{"formula": "Fe2OS2Sr", "sg": "Pmmn", "xc": "hybrid DFT (HSE06)", "calculated direct gap Eg^dir [eV]": 2.52}
{"formula": "Ba2Cl6V", "sg": "P21/c", "xc": "r2SCAN+U+rVV10 shifted to the HSE06 gap", "direct optical absorption onset E_onset at 1 μm⁻¹ [eV]": 5.12, "calculated absorption onset relative to the band gap [eV]": 0.73, "direct optical absorption onset E_onset at 10 μm⁻¹ [eV]": 6.81, "coefficient of direct absorption for 589 nm light [per μm]": 0.00, "η_max of an ideal 0.5 μm thick solar cell (direct transitions only) [%]": 0.0}
{"formula": "Cl7CsGe2Rb2", "sg": "C2/m", "xc": "r2SCAN+rVV10 shifted to the HSE06 gap", "refractive index at 589 nm for light polarized nearly perpendicular to the ab plane": 2.03, "n (λ = 589 nm, E at 5° to a)": 2.18, "real part of the refractive index for E ∥ b at 589 nm": 2.22}
{"formula": "Cs4Cu3F10", "sg": "C2", "xc": "DFT (r2SCAN)", "elastic constant C11 [GPa]": 52.6, "elastic constant C12 [GPa]": 22.4, "elastic constant C13 [GPa]": 25.6, "elastic constant C22 [GPa]": 52.7, "elastic constant C23 [GPa]": 20.9, "elastic constant C33 [GPa]": 47.0}
{"formula": "CrFeGaTi", "sg": "F-43m", "xc": "DFT (r2SCAN)", "mean local plus induced spin moment per Cr atom [μB]": 2.99}
{"formula": "black orthorhombic CsI3Pb", "xc": "r2SCAN+rVV10", "shortest Pb–I distance [Å]": 3.19, "shortest Cs–I distance [Å]": 3.83}
{"formula": "B4CrDy", "sg": "Pbam", "xc": "DFT (r2SCAN)", "remark": "4f moments left out", "volume dependence of the magnetic moment, ∂ln m/∂ln V": 2.11, "bulk modulus B [GPa]": 205}
{"formula": "InS3Si", "sg": "C2/m", "xc": "hybrid DFT (HSE06)", "calculated bandgap energy [eV]": 2.3}
{"formula": "NaRb3S8U3", "sg": "R-3m", "xc": "r2SCAN+rVV10 shifted to the HSE06 gap", "calculated absorption onset relative to the band gap [eV]": 0.15, "direct optical absorption onset E_onset at 10 μm⁻¹ [eV]": 2.58, "coefficient of direct absorption for 589 nm light [per μm]": 0.00, "η_max of an ideal 0.5 μm thick solar cell (direct transitions only) [%]": 11.4}
{"formula": "IrPdY2", "sg": "P4/mmm", "xc": "DFT (r2SCAN)", "(ρλ)_max (worst transport axis) [×10⁻¹⁶ Ω m²]": 10.9}
{"formula": "C6Cr2Mn21", "sg": "P1", "xc": "DFT (r2SCAN)", "plasma frequency [eV]": 0.71, "square root of the mean-square Fermi velocity [×10⁵ m/s]": 0.72, "resistivity–mean free path product (ρλ) [×10⁻¹⁶ Ω m²]": 77.1, "lowest free-carrier plasma energy [eV]": 0.63, "Drude plasma energy (maximum over directions) [eV]": 0.82, "resistivity scaling figure of merit ρλ for the best axis [×10⁻¹⁶ Ω m²]": 61.8}
{"formula": "As3La6OP2", "sg": "C2/m", "xc": "r2SCAN+rVV10", "450 nm reflectance [%]": 30, "550 nm reflectance [%]": 30, "633 nm reflectance [%]": 33, "650 nm reflectance [%]": 33}